First-principles data

At the DFT-PBEsol level, Si3C (space group Imm2) (-4.5% biaxial strain in the (001) plane) shows a volume per atom of 13.9 Å³ per atom.